First-principles data

| compound | symmetry | system | functional | remark | result |
|---|---|---|---|---|---|
| amorphous In-Ga-Zn-O (In:Ga:Zn = 4:1:1) | - | In atom (bonded to 5 O; 2.04 Å from the defect) at an O vacancy (charge +2; the missing O was bonded to 2 In and 2 Zn; nearest metals In at 2.0 Å, Zn at 2.4 Å, In at 2.7 Å, Zn at 2.8 Å and In at 3.4 Å) | HSE06 on r2SCAN geometries | such values missed their lab check, which had only other elements; a learned potential made the glass; includes a lasting rearrangement of the glass; the sign means little, as η is near 1 | quadrupole coupling C_Q of ¹¹⁵In 310 MHz |
| gas-phase reaction TaI5 + HF → TaFI4 + HI | - | - | PBE0-D3(BJ) | - | reaction enthalpy at 298 K -26.9 kJ/mol; reaction entropy at 298 K and 1 bar 15 J/(mol K) |
| free pair of neutral sodium and scandium atoms | - | lowest-energy state found, zero impact parameter, as a function of c.m. collision energy | scalar-relativistic CCSD(T) | not checked against measurements | distance of closest approach (at 1000 eV) 0.4089 Å; distance of closest approach (at 3000 eV) 0.2504 Å |
| NbSi2 | P6222 | Cu on Nb's site | PBEsol + defect scattering theory | not checked against measurements | residual resistivity in the dilute limit (averaged over directions) 82.7 μΩ cm per at.% |
| free pair of neutral boron and niobium atoms | - | pair energy minus the sum of the isolated-atom energies, lowest state found | scalar-relativistic Hartree-Fock | not checked against measurements | interaction energy (0.125 Å apart) 9548.6 eV; interaction energy (0.15 Å apart) 6895.9 eV; interaction energy (0.2 Å apart) 4028.0 eV; interaction energy (0.25 Å apart) 2620.3 eV; interaction energy (0.3 Å apart) 1774.7 eV; interaction energy (0.35 Å apart) 1221.9 eV |
| dangling bond on a germanium atom with two Ge and one O nearest neighbors, in the vicinity of the Al₂O₃/Ge(001) interface | - | 0.3 Å into the Ge from interface 2, the lower (001) face of Ge against Al2O3, total charge 0, reaction: Ge• + H2 → Ge-H + H | LC-ωPBE | one path at one site in one model; the released atom ends up bonded, not free; an end point may not be fully relaxed; more than one step, with one saddle converged; not checked against measurements | reverse barrier 1.05 eV |
| bare Cu(111) | - | ordered monolayer of the sulfonic acid C18H38O3S (R-SO3H → RSO3* + ½ H2, R = octadecyl) | r2SCAN+rVV10 on rev-vdW-DF2 geometries | not checked against measurements; a small difference, which magnifies errors | reaction energy per added molecule (on going from 3.64 to 4.55 per nm², negative if favourable) -3.1 eV; reaction energy per added molecule (on going from 4.55 to 5.21 per nm², negative if favourable) -2.4 eV |
| gaseous Nb(O)Me2 | - | name: dimethyloxoniobium | PBE0-D3(BJ)//ωB97X-D3(BJ) | not checked against measurements | vertical ionization energy 7.59 eV; adiabatic ionization energy 7.33 eV; vertical electron affinity 0.67 eV |
| the gas-phase dissociative ionization e⁻ + SnO(OH)2 → SnO(OH)⁺ (rearranged) + OH + 2 e⁻ | - | - | r2SCAN-D4//ωB97X-D3(BJ) | not checked against measurements | thermochemical threshold energy at 0 K 11.77 eV |
| reaction Mo(CO)₃(NH₃)(g) + e⁻ → Mo(CO)₂(NH₃)⁻(g) + CO⁺(g) + e⁻ | - | - | B2GP-PLYP-D3(BJ)//ωB97X-D3(BJ) | not checked against measurements | thermochemical threshold energy at 0 K 15.96 eV |
| bare a-InGaZnO₄ | - | surface O atom (bonded to H, Ga and In; 0.1 Å below the adsorbate-free surface's top heavy atom) beside reacted HF (split into F (on In and Zn) and H (on O)), surface coverage 0.86 nm⁻² | r2SCAN on r2SCAN+rVV10 geometries | one small patch, and a learned potential made the glass; other products may be lower | Bader charge of O (ground state) -1.27 e; Bader charge of O (with the core hole, counting its charge) -0.78 e |
| intermediate in the gas-phase exchange of ligands between TaBr₅ and Al(CH₃)₂Cl to give TaBr₄Cl and Al(CH₃)₂Br | - | singlet state, after bond formation but before bond cleavage | PBE0-D3(BJ)//ωB97X-D3(BJ) | not checked against measurements | enthalpy at 298 K relative to the separated reactants -95.8 kJ/mol |
| amorphous In-Ga-Zn oxide (In:Ga:Zn = 1:3:2) | - | O atom (bonded to 1 In and 3 Zn at 1.94 to 2.14 Å), defect-free, quenched sample 2 | r2SCAN with semicore states | such values missed their lab check; a learned potential made the glass | quadrupole coupling C_Q of ¹⁷O -2.63 MHz |
| amorphous ternary oxide containing gallium and zinc in a mole ratio of 2 to 1 | - | O atom (bonded to 2 Ga and 1 Zn; to 1 Ga and 2 Zn without the defect; 3.31 Å from the defect) at interstitial H (charge -1; as a hydroxyl; nearest metals Zn at 2.4 Å, Zn at 2.5 Å, Zn at 2.6 Å, Zn at 2.8 Å and Ga at 2.8 Å) | HSE06 on r2SCAN geometries | such values missed their lab check; a learned potential made the glass; metals trap two of the electrons, and in HSE06 such forms are almost never as stable as charge +1; includes a lasting rearrangement of the glass | quadrupole coupling C_Q of ¹⁷O 5.15 MHz |
| gaseous SrF2 | - | name: strontium difluoride | ωB97M-V//ωB97X-D3(BJ) | - | F 2p share of the orbital emptied by vertical ionization 95 %; root-mean-square radius of the orbital emptied by vertical ionization 2.1 Å |
| CCHCCHO adsorbed on Ru(10-11) | - | - | rev-vdW-DF2 | this method missed its lab check | formation energy (against CH4(g), H2O(g) and H2(g)) 3.56 eV |
| a free-standing (-201) film of 6 cation layers cut from β (C2/m) Ga2O3 | - | indexed on a 12.2 × 3.0 × 5.8 Å cell, 2×1 cell, with 1 H2O taken up on each face per 45 Å² cell | r2SCAN+rVV10 | not checked against measurements; sensitive to the arrangement of H | magnitude of the difference between its faces' vacuum levels 0.01 eV; change in ionisation energy from the bare film (from the bulk band edge, mean of both faces) -0.53 eV |
| second intermediate in the aqueous cleavage of the Y-O bond of YCl2(H2O)-OY(OH)2(H2O) (a cluster model of Y2O3) by H2O2 (keeping its O-O bond) | - | 3 further explicit waters, etchant at 1 mol/L, a path on which the metal first binds the new group; at this point: with the bond whole and a new group other than water on the metal | B3LYP-D4/C-PCM | - | Y-O distance (bond to the leaving group) 2.340 Å |
| HfSiO4 | I41/amd | Al on Si's site, charge +1, spin 1, about C2 symmetry, nucleus: O with 1 Si at 1.63 Å and 2 Hf at 2.13 to 2.27 Å, 2.79 Å from the atom with the most spin, mean of 2 alike | DD-PBE0 on HSE06 geometries | a lower, rearranged state exists | isotropic ¹⁷O hyperfine coupling a -1.34 MHz; axial ¹⁷O hyperfine coupling b (A∥ = a + 2b) -2.04 MHz; quadrupole coupling eQVzz/h of ¹⁷O -2.55 MHz; net spin on the atom (in its Voronoi cell) 0.020 electrons |
| rutile TiO₂ | P4₂/mnm, tetragonal | complex of an aluminum dopant on a titanium site and an oxygen vacancy, charge 0, spin 1/2, about C1 symmetry, nucleus: O with 3 Ti at 1.87 to 2.01 Å, 2.01 Å from the atom with the most spin | r2SCAN on HSE06 geometries | in a test radical the isotropic part was over 25% off the all-electron value | isotropic ¹⁷O hyperfine coupling a 4.60 MHz; axial ¹⁷O hyperfine coupling b (A∥ = a + 2b) -2.95 MHz |
| one Bi atom on free-standing graphene with a Stone-Wales defect | - | adsorption configuration, supercell of 72 atoms excluding the adatom | r2SCAN+rVV10 | - | work function (on the atom's side) 3.99 eV |
| single O₂ molecule in an interstitial position in amorphous 5:1 Ga-Zn oxide | - | at a void-edge site hosting molecular O₂ (S = 1) at q = 0, neither O coordinated to a metal | r²SCAN | a learned potential made the glass; not checked against measurements, and a related check on crystals missed; one site in one model | transition level below conduction band (0/-2) 0.69 eV; transition level below conduction band (0/-1) 0.68 eV; transition level below conduction band (-1/-2) 0.71 eV |
| *Ta(CH₃)(NH₂)Cl₂ + *H → *Ta(NH₂)Cl₂ + *CH₄ step over N-terminated ε-phase TaN(101̄1) | - | - | optB88-vdW//rev-vdW-DF2 | the same calculation in rev-vdW-DF2 missed its lab check; a lower path, on which other bonds change too, may exist; a much lower path may exist | activation barrier from the separately adsorbed reactants 1.76 eV |
| SiC | P6₃mc, hexagonal | Ti substituting for Si at the C-core basal-plane 90° Shockley partial, 4H polytype, Burgers vector 1/3⟨1-100⟩, line along ⟨11-20⟩, glide plane (0001), core structure: glide set, with the single-period reconstruction, one defect per 12.3 Å of line | HSE06 on r2SCAN geometries | the same calculation in r2SCAN missed its lab check in Si | binding energy to the dislocation (positive if they attract, charge 0) 1.11 eV |